Calculated properties

sodium iron bromide (Na2FeBr4) [#65], ↑↑↓
functional: HSEsol
maximum local spin moment: 3.632 Bohr magnetons

tin telluride (Sn3Te4) [#166]
functional: r²SCAN
DOS near EF (about ±0.2 eV): 0.193 states/eV per atom

ordered In0.6Al0.4As0.2Sb0.8 [#5]
functional: AM05
remark: doubtful: it includes the strain energy of another functional's geometry
formation energy: -0.14 eV/atom

tantalum titanium manganese boride (TaTiMn4B2) [#38]
functional: PBEsol+DMFT
long-time d-shell moment in the paramagnet (maximum over sites): 0.404 Bohr magnetons
max. d-shell μ_inst: 1.960 Bohr magnetons
QP mass enhancement: 1.437

copper zinc germanium sulfide (Cu2ZnGeS4) [#31], under 12 GPa
functional: GGA-PBEsol
50th-percentile optical transition energy: 5.172 eV

intermetallic Ti4PdCu [#65]
functional: optB88-vdW
DOS near EF (about ±0.2 eV): 0.612 states/eV per atom

CoNi3Si4 [Pmc21], -4.5% biaxial strain in the (001) plane
functional: r²SCAN
DOS near EF (about ±0.4 eV): 0.268 states/eV per atom
E_strain: 45.44 meV atom⁻¹
mean in-plane stress σ∥ (positive = tensile): -14.44 GPa

ordered InGaS0.5Se2.5 [#164]
functional: LAK
remark: doubtful: it includes the strain energy of another functional's geometry
formation energy: -0.54 eV/atom